Computed values

Mo(CH2CHCH2)4* + O* → Mo(CH2CHCH2)3* + CH2CH(CH2)O* over Mo(110) at an O precoverage of 9.1 per nm² (slab cell with a surface area of 1.75 nm²) was studied in rev-vdW-DF2 (remark: this method missed its lab check on clean surfaces' barriers; the barrier may be far too high, as the path may not begin at the reactant's lowest pose; the path's real top is probably higher; only an estimate, as no saddle converged; it binds differently on the clean surface; the clean surface's cell may differ in width; the clean surface's value is doubtful), where its transition-state destabilisation relative to the clean surface, both energies referenced to the gas (positive = less stable) equals 2.19 eV.